DFT-HSE06 gives hexagonal LaNiIn in P-62m a D(E) averaged from about 0.2 eV below to about 0.2 eV above E<sub>F</sub> of 0.699 states/eV per atom.
DFT-PBEsol gives monoclinic Ge<sub>3</sub>Se<sub>4</sub> (010) in C2/m (3.7 Å thick) (remark: doubtful) a D(E) averaged from about 0.2 eV below to about 0.2 eV above E<sub>F</sub> of 0.341 states/eV per atom.
DFT-PBEsol gives Ca2YAu3 in Cmmm a D(E) averaged from about 0.2 eV below to about 0.2 eV above E<sub>F</sub> of 0.592 states/eV per atom, a G<sub>H</sub> of 27.30 GPa, a Hill Young's modulus E<sub>H</sub> of 72.13 GPa, a Hill-averaged Poisson ratio of 0.321, a polycrystalline P-wave velocity of 3.338 km/s and a polycrystalline transverse sound velocity of 1.713 km/s.
DFT-HSE06 gives tetragonal CaLa<sub>2</sub>Cu<sub>2</sub>O<sub>6</sub> (101) in I4/mmm (3.7 Å thick) a D(E) averaged from about 0.2 eV below to about 0.2 eV above E<sub>F</sub> of 0.214 states/eV per atom.
rev-vdW-DF2 predicts that orthorhombic Pd<sub>5</sub>In<sub>2</sub>Ge (100) in Pbam (14.0 Å thick) has a D(E) averaged from about 0.2 eV below to about 0.2 eV above E<sub>F</sub> of 0.388 states/eV per atom.
DFT-r2SCAN gives trigonal Ca<sub>2</sub>RuZn<sub>6</sub> in P-3m1 a D(E) averaged from about 0.2 eV below to about 0.2 eV above E<sub>F</sub> of 0.393 states/eV per atom.
DFT-HSE06 gives cubic Nb<sub>2</sub>MoCo (110) in Fm-3m (6.6 Å thick) a D(E) averaged from about 0.2 eV below to about 0.2 eV above E<sub>F</sub> of 0.515 states/eV per atom, a spin polarization around the Fermi energy of -3.38 % and a maximum site-projected spin moment of 1.954 μ_B.
DFT-r2SCAN predicts that the (100) surface of BaPd4Ge4 in I4/m (8.6 Å film) has a D(E) averaged from about 0.2 eV below to about 0.2 eV above E<sub>F</sub> of 0.335 states/eV per atom.